Relaxed structures from a DFT study of an As vacancy near the interface of Al2O3 on As-terminated In0.5Ga0.5As(001)

They can include metastable forms and reference structures, such as a clean host or a free molecule. Learned potentials proposed many of the starting structures, and made any amorphous part.

A periodic cell (Al116As111Ga48H8In48O162, charge +2, net moment 1 μB), relaxed in HSE06:
493
Lattice="11.849 11.7451 0 -11.849 11.7451 0 -0.5169 -0.4714 31.2563" pbc="T T T"
As 4.155 4.718 0.207
As -10.923 12.455 0.224
As 0.938 12.453 0.228
As 7.948 13.793 0.248
As 4.15 16.445 0.201
As -3.72 7.719 0.28
As -3.893 13.795 0.252
As -3.731 19.46 0.275
As -1.207 4.819 0.4
H 5.255 5.751 0.406
As -1.212 16.553 0.397
H 5.248 17.478 0.404
As 0.66 6.481 0.493
As 0.655 18.217 0.49
As -8.386 9.335 0.633
As 3.459 9.333 0.631
As -2.239 9.673 0.649
As 9.595 9.67 0.648
In -0.054 2.735 1.546
In -6.053 8.703 1.53
In 5.791 8.704 1.529
In -0.047 14.477 1.55
Ga -9.193 11.457 1.601
Ga 2.668 11.458 1.611
Ga -3.319 11.726 1.748
Ga 8.516 11.725 1.746
In -6.123 14.676 1.652
In 5.724 14.665 1.662
Ga 2.622 5.707 1.894
Ga -2.84 5.911 1.878
In -0.141 8.592 1.875
Ga 2.618 17.438 1.889
Ga -2.847 17.652 1.87
In -0.158 20.327 1.87
As -7.728 13.047 2.998
As 4.128 13.034 3.021
As -4.477 4.388 3.109
As -1.757 13.114 3.108
As 10.078 13.118 3.1
As -4.471 16.126 3.11
As 4.184 7.186 3.17
As -4.6 10.148 3.199
As 7.236 10.149 3.203
As 4.184 18.919 3.157
As 1.413 4.095 3.28
As 1.402 10.11 3.303
As 1.414 15.832 3.286
As 1.387 21.852 3.286
As -1.696 7.278 3.514
As -1.714 19.015 3.513
In -6.191 11.647 4.612
In 11.57 11.586 4.635
Ga 8.674 14.55 4.57
Ga -3.154 14.553 4.576
In 5.715 5.708 4.663
Ga 2.81 8.618 4.683
In -0.254 11.598 4.654
In 5.65 11.622 4.653
Ga -9.007 14.444 4.656
Ga 2.854 14.448 4.674
In 5.708 17.451 4.673
Ga 2.792 20.347 4.652
In -0.119 5.627 4.758
Ga -3.196 8.736 4.763
Ga 8.637 8.734 4.762
In -0.132 17.366 4.753
As -1.842 4.235 6.134
As 4.171 4.19 6.139
As -7.716 10.117 6.1
As -10.444 13.006 6.1
As 1.434 13 6.12
As -4.522 13.068 6.067
As 7.307 13.081 6.079
As -4.568 7.206 6.151
As 1.459 7.155 6.18
As 4.139 10.099 6.181
As -1.8 10.168 6.199
As 10.03 10.168 6.195
As 4.169 15.945 6.154
As -1.817 15.954 6.157
As -4.576 18.94 6.164
As 1.442 18.902 6.16
In -0.228 2.736 7.529
Ga -3.188 5.741 7.604
Ga 2.825 5.678 7.592
In -0.177 8.643 7.603
In -6.134 8.684 7.621
Ga -9.118 11.511 7.561
Ga -3.166 11.641 7.604
Ga 2.773 11.561 7.638
Ga 8.649 11.631 7.597
In -6.072 14.513 7.589
In -0.148 14.504 7.571
In 5.754 14.507 7.629
Ga 2.791 17.432 7.6
Ga -3.165 17.489 7.593
In -0.198 20.38 7.587
In 5.709 8.616 7.693
As 1.345 4.276 9.022
As -7.673 12.973 9.013
As -4.542 4.281 9.089
As -1.809 7.206 9.078
As -10.461 10.1 9.089
As 1.421 10.081 9.109
As -4.521 10.163 9.07
As 7.311 10.151 9.089
As 4.143 13.047 9.099
As -1.744 13.053 9.051
As 10.041 13.068 9.061
As -4.494 15.971 9.081
As 1.408 15.992 9.063
As -1.807 18.937 9.085
As 4.132 18.922 9.057
As 4.152 7.046 9.186
Ga 2.46 2.474 10.164
Ga 8.69 8.7 10.545
In -0.167 11.594 10.544
In 11.615 11.577 10.518
Ga -3.066 14.541 10.501
Ga 2.779 14.544 10.539
Ga 8.683 14.547 10.509
In -0.216 17.438 10.526
Ga 2.758 20.345 10.532
In -0.292 5.673 10.552
Ga 2.804 8.609 10.562
Ga -3.17 8.699 10.559
In -6.095 11.571 10.597
In 5.749 11.61 10.587
In 5.688 17.477 10.567
In -6.05 17.344 10.671
As 1.348 1.382 12
As -1.839 4.216 12.047
As -4.57 7.229 12.002
As 1.316 7.163 11.982
As -7.676 10.043 11.98
As 4.175 10.069 11.999
As -1.787 10.183 12.026
As -4.463 13.132 11.962
As 1.379 13.124 11.996
As 7.346 13.139 12.019
As -1.759 15.957 12.045
As 1.362 18.897 11.995
As -4.536 18.963 12.044
As 10.062 10.157 12.053
As 4.122 15.991 12.057
Ga -9.03 11.602 13.281
Ga 2.784 11.604 13.324
Ga -3.237 5.728 13.428
Ga -3.138 17.479 13.42
In -0.237 8.689 13.515
Ga -3.085 11.739 13.503
Ga 8.749 11.734 13.486
In -5.896 14.637 13.529
In 5.784 14.589 13.549
Ga 2.673 17.415 13.492
In -0.162 20.411 13.482
In -0.234 2.831 13.579
In -6.105 8.649 13.593
In 5.763 8.692 13.573
In -0.159 14.544 13.603
Ga 2.306 6.022 13.863
As -7.718 13.141 14.686
As -10.417 10.28 14.786
As 1.4 10.256 14.817
As 4.143 13.003 14.801
As -1.92 7.179 14.875
As -4.469 10.3 14.879
As 7.403 10.286 14.906
As -1.836 18.916 14.876
As 3.999 18.889 14.922
As 4.04 7.197 14.989
As -1.728 1.353 15.139
As -4.564 4.423 15.064
As -1.723 13.11 15.145
As 1.389 15.994 15.145
As -4.499 16.229 15.079
As 1.278 4.254 15.201
Ga -3.111 8.814 16.325
Ga 8.798 8.797 16.305
Ga -8.999 8.898 16.255
Ga 2.825 8.942 16.337
In -6.24 11.64 16.314
In 5.627 11.573 16.389
Ga -9.046 14.313 16.422
Ga 2.787 14.279 16.426
Ga -3.167 2.944 16.473
In -0.423 5.848 16.546
Ga -3.131 14.699 16.505
In -0.3 17.55 16.494
In 5.516 5.744 16.608
In -11.929 11.531 16.582
In -0.103 11.537 16.615
In 5.489 17.495 16.571
As -5.304 8.014 17.505
As 0.713 8.023 17.516
As 6.58 8.002 17.509
As 0.755 19.762 17.479
H -3.454 12.088 17.722
H 8.435 12.087 17.744
As -9.713 12.337 17.73
As -7.263 15.299 17.74
As 4.575 15.287 17.748
As -7.174 9.671 17.806
As 2.119 12.31 17.77
As -4.545 13.141 17.772
As 7.324 13.12 17.783
As -1.238 9.504 17.918
As 4.692 9.62 17.88
As -1.192 21.243 17.902
As -1.877 4.5 18.275
As -1.846 16.279 18.251
H 1.095 19.497 18.93
H 1.016 7.726 18.969
Al 3.026 3.963 19.443
Al 3.019 15.706 19.444
O -2.252 11.537 19.732
O 9.618 11.522 19.741
O 1.423 4.676 19.752
O -4.973 5.927 19.82
O 1.417 16.42 19.755
O -4.966 17.664 19.823
O 0.01 1.972 19.941
Al -0.146 3.758 19.875
Al -4.939 7.867 19.905
Al 6.922 7.863 19.912
Al -0.154 15.506 19.873
Al -3.222 5.732 19.986
Al -10.264 12.806 20.044
O -0.002 13.72 19.953
Al -3.212 17.475 19.982
Al 1.57 12.806 20.067
O -4.908 9.64 20.185
O 6.953 9.637 20.185
Al -4.388 13.507 20.215
Al 7.472 13.505 20.22
O -7.318 12.095 20.32
O 4.544 12.103 20.312
O -3.077 7.506 20.395
O -3.069 19.249 20.396
Al -1.431 1.067 20.502
O -2.704 2.351 20.524
Al -3.51 10.69 20.512
Al 8.349 10.688 20.516
Al -1.448 12.819 20.501
O -2.719 14.104 20.52
O 3.833 5.176 20.557
Al 5.65 10.839 20.648
O -9.079 14.228 20.562
O 2.76 14.235 20.602
O 3.828 16.921 20.561
Al -6.204 10.841 20.656
O -5.774 14.538 20.72
O 6.091 14.543 20.715
Al -7.363 13.696 20.796
Al 4.496 13.708 20.775
Al -6.373 5.769 20.877
Al 5.482 5.767 20.879
Al 2.144 5.849 21.045
O -4.712 11.927 20.964
O 7.146 11.923 20.965
Al 2.139 17.594 21.047
O -6.399 7.536 21.083
O 5.459 7.533 21.086
O -10.709 11.625 21.239
O 1.128 11.632 21.267
O 2.644 7.529 21.405
O 2.64 19.274 21.406
O -0.685 3.871 21.598
O -3.101 4.973 21.606
O 0.403 6.393 21.599
O -0.695 15.621 21.596
O -3.103 16.72 21.606
O 0.399 18.14 21.603
Al -2.009 8.261 21.662
Al -2.002 20.004 21.664
O -0.306 8.893 21.84
O -0.301 20.642 21.835
O -2.707 9.893 21.869
O 9.145 9.888 21.875
Al -2.504 3.337 22.02
Al -7.708 8.334 22.017
Al 4.147 8.334 22.014
O -7.105 10.048 22.029
O 4.747 10.049 22.023
Al -2.51 15.085 22.02
O -1.329 0.766 22.278
Al -11.194 10.414 22.347
O -1.348 12.511 22.277
O -5.604 5.141 22.398
Al 1.089 7.862 22.383
Al 0.648 10.41 22.359
O -5.606 16.884 22.402
Al 1.087 19.609 22.384
O 2.002 4.782 22.51
O -7.459 14.416 22.506
O 4.404 14.414 22.499
Al -5.677 15.085 22.467
Al 6.177 15.086 22.462
O 1.998 16.521 22.507
Al 0.199 5.001 22.638
O -4.057 14.311 22.642
O 7.798 14.309 22.639
Al 0.197 16.743 22.637
Al 2.73 3.247 22.841
Al 2.725 14.972 22.794
Al -3.923 5.904 22.926
Al -3.922 17.651 22.928
O -2.577 7.18 22.983
O -9.911 9.411 23.019
O 1.934 9.408 23.021
O -2.572 18.924 22.985
Al -2.115 10.862 23.221
Al 9.74 10.856 23.225
Al -0.425 1.867 23.338
O 1.254 2.447 23.332
Al -0.43 13.608 23.333
O 1.248 14.186 23.316
Al -7.053 10.986 23.594
Al 4.8 10.987 23.588
O -1.74 3.018 23.676
O -7.744 7.731 23.719
O 4.109 7.73 23.715
O -5.954 12.507 23.742
O 5.899 12.505 23.744
O -1.743 14.762 23.675
O -0.439 10.74 23.81
O -0.43 22.483 23.807
O -3.377 11.778 24.015
O 8.478 11.78 24.012
Al -4.372 13.237 24.013
Al 7.479 13.238 24.012
O 1.241 7.309 24.082
O -8.302 12.267 24.134
O 3.548 12.266 24.124
O 1.237 19.06 24.084
O -4.761 7.055 24.238
O 7.091 7.061 24.232
O -0.392 5.18 24.325
O -5.736 14.908 24.312
O 6.119 14.908 24.309
O -0.395 16.925 24.325
O -3.53 4.863 24.387
O -5.715 10.025 24.381
O 6.136 10.023 24.377
Al 4.647 13.689 24.444
O -3.532 16.608 24.389
O -2.801 9.448 24.514
O 9.053 9.451 24.517
Al -7.201 13.685 24.457
O 3.239 3.309 24.646
Al -3.043 7.726 24.622
Al -9.269 8.581 24.556
Al 2.584 8.579 24.554
O 3.233 15.049 24.626
Al -3.04 19.474 24.621
Al -6.459 7.187 24.787
Al 5.395 7.191 24.784
O 3.77 9.973 24.849
Al -1.884 4.304 24.905
O -8.081 9.973 24.853
Al -1.884 16.048 24.904
O -0.025 1.397 25.009
Al -4.133 10.459 24.963
Al 7.718 10.461 24.96
O -0.025 13.145 25.004
Al -5.17 4.641 25.104
Al -5.169 16.382 25.109
Al 1.521 2.379 25.237
Al 1.526 14.128 25.22
O 5.116 5.488 25.27
Al 0.82 6.111 25.323
O 5.111 17.228 25.265
Al 0.819 17.855 25.322
Al -11.975 11.456 25.393
Al -0.126 11.46 25.393
Al -8.821 11.447 25.681
Al 3.028 11.449 25.673
Al 3.608 4.627 25.832
O -3.948 13.417 25.806
O 7.903 13.417 25.805
Al 3.6 16.364 25.817
O 2.472 5.9 25.945
O -10.489 10.741 25.934
O 1.36 10.741 25.93
O 2.472 17.646 25.941
O -2.264 6.988 25.951
Al -6.523 9.846 25.998
Al 5.327 9.849 25.994
O -2.266 18.735 25.952
O 0.991 15.417 26.25
O 0.987 3.669 26.261
O -6.517 8.089 26.318
O 5.333 8.092 26.316
O 2.231 8.436 26.309
O -9.38 13.043 26.295
O 2.467 13.044 26.284
O -6.898 13.716 26.272
O 4.95 13.72 26.262
O 2.23 20.181 26.311
O -1.984 3.457 26.449
O -1.985 15.202 26.449
O -1.518 11.792 26.482
O 10.33 11.79 26.482
Al -2.318 1.669 26.6
O -4.73 10.246 26.598
O 7.12 10.248 26.594
Al -2.318 13.415 26.601
Al -5.284 14.081 26.768
Al 6.563 14.084 26.761
O -5.031 15.843 26.754
O 6.82 15.847 26.75
O 0.303 6.712 26.916
O -7.426 11.107 26.882
O 4.422 11.109 26.876
O 0.303 18.456 26.915
Al -1.259 7.554 27.247
Al -1.259 19.299 27.246
O -0.697 9.252 27.266
Al 1.143 9.553 27.336
O -0.697 20.996 27.267
Al 1.142 21.296 27.338
O 3.522 3.854 27.462
Al 2.155 6.988 27.472
Al -8.341 13.779 27.546
Al 3.506 13.779 27.536
O 3.518 15.598 27.453
Al 2.156 18.73 27.471
Al 1.113 3.649 27.993
Al 5.214 7.615 28.048
Al -1.21 10.827 27.987
Al 10.638 10.826 27.988
Al 1.115 15.394 27.983
Al -6.635 7.614 28.051
O 3.84 6.524 28.246
O 3.84 18.268 28.248
Al -2.151 3.706 28.304
Al -5.087 4.845 28.349
Al -4.146 10.013 28.259
Al 7.701 10.014 28.256
Al -2.15 15.451 28.305
O -2.467 1.931 28.368
O -5.254 6.579 28.435
O 6.594 6.578 28.431
O -3.438 8.459 28.387
O 8.408 8.46 28.385
O -11.371 11.123 28.374
O 0.479 11.124 28.373
O -2.466 13.676 28.369
O -4.939 13.769 28.431
O 6.908 13.771 28.426
Al -5.087 16.589 28.352
O 1.867 2.125 28.63
O 1.791 8.449 28.65
Al -7.085 11.215 28.645
Al 4.762 11.217 28.639
O 1.865 13.869 28.622
O -0.49 4.099 28.687
O 1.692 5.284 28.71
O -2.788 11.111 28.716
O 9.059 11.112 28.715
O -0.488 15.845 28.681
O 1.693 17.029 28.704
O 1.79 20.192 28.652
O -3.38 4.91 28.757
O -1.503 6.753 28.832
O -7.132 9.154 28.785
O 4.717 9.154 28.782
O -3.38 16.656 28.757
O -1.504 18.499 28.831
O -7.383 13.078 28.904
O 4.464 13.079 28.895
Al 3.621 4.891 28.978
O -5.289 11.17 29.008
O 6.558 11.172 29.004
Al 3.621 16.632 28.971
Al -3.403 6.852 29.1
Al -3.405 18.598 29.096
O -8.856 11.036 29.192
O 2.994 11.036 29.189
Al -3.843 12.544 29.2
Al 8.002 12.545 29.196
O -6.414 15.838 29.224
O 5.432 15.839 29.217
Al -0.077 5.732 29.332
Al 1.566 12.196 29.348
Al -0.076 17.477 29.327
Al -10.284 12.195 29.35
Al -8.777 9.274 29.58
Al 3.073 9.275 29.578
Al -6.17 14.096 29.696
Al 5.675 14.096 29.691
H -2.357 9.419 30.472
H -2.373 21.166 30.472

A periodic cell (Al116As111Ga48H8In48O162, charge +1), relaxed in HSE06:
493
Lattice="11.849 11.7451 0 -11.849 11.7451 0 -0.5169 -0.4714 31.2563" pbc="T T T"
As 4.156 4.711 0.202
As 0.946 12.45 0.234
As -10.914 12.458 0.225
As -3.896 13.792 0.248
As 7.944 13.788 0.246
As 4.148 16.432 0.202
As -3.714 7.715 0.284
As -3.728 19.454 0.277
As -1.203 4.81 0.399
H 5.256 5.745 0.398
As -1.206 16.547 0.4
H 5.248 17.464 0.406
As 0.663 6.475 0.493
As 0.659 18.214 0.496
As -8.38 9.335 0.633
As 3.462 9.327 0.63
As -2.232 9.668 0.655
As 9.596 9.665 0.654
In -6.05 8.7 1.541
In 5.789 8.694 1.541
In -0.049 2.731 1.556
Ga 2.671 11.449 1.621
Ga -9.188 11.456 1.607
In -0.042 14.471 1.559
In -6.12 14.673 1.662
In 5.724 14.652 1.675
Ga -3.313 11.723 1.755
Ga 8.516 11.719 1.755
Ga 2.627 5.7 1.897
Ga -2.833 5.903 1.882
In -0.136 8.584 1.887
Ga 2.62 17.428 1.898
Ga -2.844 17.644 1.874
In -0.16 20.32 1.883
As -7.724 13.044 3.008
As 4.133 13.016 3.039
As -4.474 4.382 3.115
As -1.752 13.109 3.116
As 10.08 13.111 3.106
As -4.467 16.121 3.12
As 4.188 7.174 3.18
As -4.596 10.146 3.207
As 7.238 10.138 3.212
As 4.187 18.913 3.163
As 1.419 4.091 3.288
As 1.411 10.1 3.315
As 1.414 15.827 3.299
As 1.389 21.849 3.29
As -1.688 7.265 3.524
As -1.715 19.006 3.523
In -6.185 11.648 4.628
In 11.572 11.58 4.647
Ga -3.149 14.547 4.592
Ga 8.676 14.542 4.58
In 5.716 5.697 4.682
Ga 2.819 8.607 4.705
In -0.248 11.591 4.664
In 5.649 11.595 4.68
Ga -9 14.444 4.673
Ga 2.855 14.438 4.686
In 5.711 17.446 4.683
Ga 2.794 20.343 4.661
In -0.105 5.622 4.779
Ga -3.189 8.728 4.771
Ga 8.632 8.719 4.78
In -0.138 17.356 4.773
As -1.838 4.227 6.142
As -7.714 10.114 6.107
As -10.442 13.001 6.109
As 1.441 12.989 6.133
As -4.519 13.068 6.084
As 7.308 13.071 6.087
As 4.177 4.181 6.162
As 1.479 7.14 6.206
As -4.566 7.203 6.16
As 4.158 10.059 6.22
As -1.792 10.158 6.206
As 10.03 10.159 6.204
As -1.824 15.949 6.18
As 4.171 15.94 6.163
As -4.575 18.925 6.184
As 1.442 18.898 6.167
In -0.226 2.726 7.543
Ga -3.183 5.736 7.613
Ga 2.854 5.68 7.642
In -0.166 8.636 7.614
In -6.13 8.685 7.634
Ga -9.11 11.511 7.575
Ga 2.781 11.54 7.649
Ga -3.157 11.636 7.614
Ga 8.643 11.615 7.61
In -6.044 14.529 7.627
In -0.147 14.494 7.583
In 5.755 14.497 7.639
Ga 2.791 17.43 7.612
Ga -3.189 17.465 7.638
In -0.199 20.37 7.604
In 5.702 8.545 7.764
As 1.347 4.265 9.034
As -7.662 12.968 9.022
As -4.541 4.276 9.095
As -1.803 7.199 9.087
As -10.459 10.097 9.095
As 1.439 10.059 9.125
As 7.309 10.133 9.101
As -4.519 10.165 9.079
As -1.739 13.044 9.062
As 4.147 13.036 9.109
As 10.037 13.057 9.068
As 1.407 15.99 9.073
As -1.807 18.929 9.096
As 4.132 18.923 9.066
As -4.532 16.008 9.151
As 4.213 6.941 9.294
Ga 2.47 2.467 10.177
In -0.159 11.58 10.547
In 11.609 11.564 10.529
Ga -3.096 14.521 10.503
Ga 2.779 14.538 10.544
Ga 8.684 14.541 10.518
In -0.225 17.428 10.545
Ga 2.764 20.353 10.548
In -0.284 5.667 10.565
Ga 2.832 8.565 10.563
Ga -3.163 8.701 10.563
Ga 8.668 8.666 10.566
In -6.063 11.595 10.626
In 5.748 11.592 10.6
In 5.689 17.475 10.572
In -6.189 17.063 10.968
As 1.342 1.373 12.002
As -4.57 7.231 12.004
As 1.315 7.163 11.999
As 4.177 10.049 12.012
As -7.675 10.066 11.985
As -1.795 10.192 12.032
As 1.38 13.118 12.001
As 7.346 13.131 12.026
As -4.504 13.188 12.016
As -1.781 15.956 12.05
As -4.573 18.91 12.002
As 1.362 18.899 12.001
As -1.84 4.213 12.055
As 10.055 10.142 12.057
As 4.12 15.991 12.062
In -6.126 14.961 13.17
Ga -9.008 11.641 13.307
Ga 2.787 11.595 13.324
Ga -3.239 5.732 13.43
Ga -3.164 17.494 13.435
In -0.241 8.698 13.518
Ga 8.756 11.727 13.491
Ga -3.111 11.768 13.487
Ga 2.671 17.419 13.5
In -0.156 20.417 13.493
In -0.224 2.833 13.582
In -6.11 8.659 13.587
In 5.793 8.659 13.559
In -0.17 14.552 13.593
In 5.783 14.586 13.551
Ga 2.321 6.018 13.869
As -7.66 13.233 14.603
As -10.403 10.293 14.789
As 1.405 10.256 14.827
As 4.142 13 14.804
As -1.921 7.182 14.878
As -4.462 10.3 14.867
As 7.409 10.276 14.905
As -1.832 18.919 14.88
As 4 18.896 14.927
As 4.052 7.193 15.003
As -4.556 16.18 15.005
As -1.718 1.351 15.142
As -4.566 4.425 15.066
As -1.725 13.109 15.135
As 1.384 15.994 15.146
As 1.291 4.251 15.207
In -6.24 11.688 16.243
Ga -3.11 8.821 16.324
Ga 8.81 8.799 16.312
Ga -8.994 8.909 16.264
Ga 2.832 8.934 16.341
In 5.631 11.562 16.379
Ga -9.006 14.293 16.389
Ga 2.784 14.284 16.424
Ga -3.177 14.697 16.436
Ga -3.163 2.943 16.465
In -0.415 5.849 16.537
In -0.306 17.55 16.5
In 5.561 5.722 16.587
In -11.912 11.534 16.589
In -0.105 11.546 16.612
In 5.492 17.505 16.574
As -5.309 8.034 17.502
As 0.714 8.024 17.518
As 6.588 7.997 17.508
As 0.763 19.762 17.483
H -3.457 12.088 17.699
H 8.435 12.087 17.737
As -9.694 12.348 17.739
As -4.547 13.143 17.748
As -7.159 9.723 17.783
As 2.117 12.321 17.776
As 7.323 13.12 17.771
As -7.263 15.292 17.758
As 4.573 15.287 17.753
As -1.235 9.508 17.918
As 4.702 9.619 17.887
As -1.179 21.248 17.912
As -1.861 16.272 18.242
As -1.878 4.505 18.269
H 1.105 19.498 18.934
H 1.011 7.719 18.971
Al 3.018 3.969 19.441
Al 3.011 15.709 19.443
O 1.416 4.679 19.75
O -2.263 11.54 19.729
O 9.61 11.523 19.739
O -4.977 5.929 19.814
O 1.411 16.421 19.754
O -4.964 17.664 19.826
O 0.009 1.971 19.942
Al -0.153 3.758 19.867
Al -4.945 7.871 19.898
Al 6.922 7.86 19.909
Al -0.166 15.509 19.863
Al -3.225 5.734 19.979
O -0.007 13.721 19.956
Al -3.208 17.475 19.976
Al -10.261 12.811 20.052
Al 1.565 12.809 20.073
O -4.916 9.64 20.187
O 6.951 9.632 20.188
Al -4.387 13.509 20.183
Al 7.471 13.502 20.204
O -7.339 12.11 20.319
O 4.534 12.108 20.311
O -3.082 7.508 20.392
O -3.069 19.249 20.396
Al -1.434 1.066 20.497
O -2.707 2.349 20.52
Al -3.523 10.694 20.507
Al 8.341 10.688 20.515
Al -1.454 12.82 20.495
O -2.722 14.105 20.516
O 3.83 5.179 20.559
Al -6.224 10.845 20.627
Al 5.638 10.836 20.628
O 2.753 14.246 20.632
O -9.091 14.252 20.623
O 3.823 16.923 20.56
O 6.097 14.547 20.709
O -5.758 14.55 20.71
Al -7.351 13.717 20.775
Al 4.5 13.716 20.765
Al -6.376 5.77 20.871
Al 5.482 5.765 20.877
O -4.729 11.934 20.939
Al 2.14 5.852 21.045
O 7.135 11.924 20.952
Al 2.134 17.596 21.045
O -6.404 7.535 21.079
O 5.457 7.53 21.085
O -10.712 11.626 21.241
O 1.125 11.633 21.27
O 2.639 7.532 21.405
O 2.635 19.276 21.404
O -0.691 3.873 21.591
O -3.105 4.973 21.6
O 0.4 6.394 21.599
O -0.699 15.622 21.591
O -3.102 16.721 21.604
O 0.395 18.141 21.603
Al -2.017 8.266 21.657
Al -2.005 20.006 21.661
O -0.312 8.894 21.841
O -0.305 20.644 21.837
O -2.714 9.899 21.865
O 9.142 9.891 21.874
Al -2.507 3.338 22.013
Al -7.711 8.336 22.011
Al 4.146 8.333 22.009
O 4.741 10.049 22.015
O -7.113 10.052 22.015
Al -2.511 15.084 22.015
O -1.334 0.76 22.273
Al -11.197 10.415 22.347
O -1.353 12.508 22.272
O -5.605 5.142 22.393
Al 1.083 7.862 22.384
Al 0.643 10.409 22.359
O -5.603 16.885 22.403
Al 1.084 19.609 22.383
O 1.998 4.775 22.501
O -7.437 14.413 22.5
O 4.413 14.412 22.495
Al -5.667 15.085 22.461
Al 6.18 15.086 22.457
O 1.995 16.518 22.501
Al 0.199 4.996 22.631
O -4.051 14.311 22.646
O 7.798 14.309 22.638
Al 0.195 16.74 22.632
Al 2.724 3.219 22.766
Al 2.721 14.959 22.755
Al -3.925 5.904 22.921
Al -3.92 17.651 22.924
O -2.583 7.182 22.979
O -9.915 9.411 23.019
O 1.926 9.407 23.025
O -2.573 18.926 22.984
Al -2.117 10.868 23.214
Al 9.739 10.86 23.222
Al -0.427 1.862 23.331
O 1.25 2.437 23.308
Al -0.43 13.605 23.326
O 1.247 14.181 23.303
Al -7.053 10.987 23.582
Al 4.799 10.988 23.58
O -1.741 3.014 23.669
O -7.746 7.732 23.714
O 4.107 7.73 23.712
O -5.954 12.503 23.746
O 5.898 12.504 23.745
O -1.74 14.76 23.67
O -0.444 10.743 23.809
O -0.432 22.488 23.808
O -3.379 11.78 24.013
O 8.477 11.781 24.011
Al -4.375 13.24 24.015
Al 7.477 13.24 24.011
O 1.241 7.304 24.081
O -8.305 12.267 24.12
O 3.546 12.266 24.117
O 1.237 19.059 24.083
O -4.764 7.049 24.239
O 7.091 7.058 24.234
O -0.395 5.177 24.318
O -5.729 14.905 24.311
O 6.121 14.909 24.306
O -0.395 16.925 24.321
O -3.529 4.862 24.382
O -5.719 10.018 24.372
O 6.134 10.021 24.371
Al -7.205 13.69 24.44
Al 4.644 13.692 24.435
O -3.528 16.61 24.387
O -2.805 9.447 24.509
O 9.051 9.451 24.515
O 3.231 3.304 24.618
Al -3.046 7.726 24.619
Al -9.27 8.581 24.553
Al 2.582 8.577 24.552
O 3.229 15.046 24.612
Al -3.041 19.474 24.621
Al -6.463 7.186 24.783
Al 5.392 7.187 24.78
O -8.082 9.975 24.847
O 3.768 9.973 24.843
Al -1.885 4.299 24.897
Al -1.883 16.043 24.899
O -0.02 1.404 25.002
Al -4.138 10.457 24.955
Al 7.715 10.461 24.954
O -0.021 13.146 24.997
Al -5.17 4.644 25.1
Al -5.167 16.384 25.102
Al 1.533 2.389 25.211
Al 1.532 14.132 25.206
O 5.113 5.483 25.261
Al 0.824 6.098 25.319
O 5.107 17.226 25.26
Al 0.82 17.852 25.318
Al -11.971 11.465 25.391
Al -0.125 11.464 25.391
Al -8.822 11.452 25.671
Al 3.027 11.45 25.666
Al 3.603 4.617 25.811
O -3.949 13.416 25.808
O 7.901 13.417 25.805
Al 3.595 16.359 25.807
O 2.479 5.903 25.939
O -10.488 10.743 25.932
O 1.359 10.743 25.93
O 2.474 17.647 25.938
O -2.267 6.991 25.951
Al -6.527 9.846 25.99
Al 5.323 9.847 25.987
O -2.268 18.739 25.954
O 0.995 3.68 26.241
O 0.994 15.418 26.241
O -6.522 8.089 26.314
O 5.33 8.09 26.312
O 2.231 8.438 26.307
O -9.382 13.048 26.281
O 2.467 13.046 26.277
O -6.902 13.721 26.261
O 4.947 13.724 26.257
O 2.231 20.183 26.309
O -1.984 3.456 26.444
O -1.985 15.201 26.446
O -1.516 11.795 26.482
O 10.334 11.795 26.48
Al -2.321 1.67 26.599
O -4.734 10.245 26.59
O 7.117 10.245 26.589
Al -2.321 13.415 26.602
O -5.03 15.846 26.749
O 6.819 15.85 26.747
Al -5.289 14.084 26.761
Al 6.56 14.087 26.758
O 0.306 6.708 26.908
O -7.428 11.11 26.874
O 4.421 11.109 26.871
O 0.304 18.456 26.911
Al -1.254 7.551 27.241
Al -1.256 19.298 27.246
O -0.697 9.25 27.265
Al 1.143 9.554 27.335
O -0.697 20.996 27.268
Al 1.143 21.299 27.337
O 3.518 3.855 27.45
O 3.513 15.598 27.448
Al 2.157 6.988 27.466
Al -8.343 13.781 27.535
Al 3.504 13.778 27.531
Al 2.155 18.731 27.469
Al 1.116 3.652 27.976
Al -6.637 7.614 28.048
Al 5.214 7.615 28.045
Al -1.212 10.826 27.986
Al 10.638 10.828 27.985
Al 1.116 15.394 27.976
O 3.84 6.525 28.245
O 3.839 18.268 28.247
Al -2.151 3.707 28.301
Al -5.088 4.846 28.347
Al -4.15 10.014 28.253
Al 7.7 10.014 28.252
Al -2.151 15.451 28.304
Al -5.088 16.591 28.347
O -2.47 1.933 28.367
O -5.256 6.579 28.434
O 6.594 6.579 28.428
O -3.445 8.462 28.391
O 8.407 8.462 28.389
O -11.372 11.125 28.373
O 0.477 11.122 28.374
O -2.469 13.677 28.369
O -4.943 13.771 28.426
O 6.904 13.773 28.423
O 1.863 2.126 28.618
O 1.791 8.448 28.648
Al -7.088 11.217 28.637
Al 4.761 11.216 28.634
O 1.862 13.867 28.617
O -0.488 4.1 28.676
O 1.692 5.283 28.703
O -2.792 11.113 28.71
O 9.057 11.114 28.709
O -0.488 15.843 28.677
O 1.691 17.028 28.703
O 1.79 20.193 28.65
O -3.381 4.911 28.755
O -1.501 6.753 28.828
O -7.133 9.155 28.78
O 4.717 9.155 28.778
O -3.381 16.656 28.755
O -1.502 18.497 28.831
O -7.387 13.08 28.895
O 4.462 13.078 28.89
Al 3.62 4.89 28.97
O -5.293 11.173 29.001
O 6.557 11.173 28.998
Al 3.62 16.631 28.969
Al -3.403 6.854 29.101
Al -3.404 18.598 29.099
O -8.857 11.037 29.187
O 2.993 11.035 29.186
Al -3.848 12.546 29.196
Al 7.998 12.546 29.193
O -6.418 15.839 29.215
O 5.429 15.839 29.213
Al -0.076 5.729 29.332
Al -10.284 12.198 29.347
Al 1.566 12.194 29.349
Al -0.077 17.472 29.334
Al -8.776 9.275 29.579
Al 3.074 9.273 29.578
Al -6.175 14.097 29.693
Al 5.671 14.096 29.691
H -2.348 9.415 30.479
H -2.371 21.163 30.478
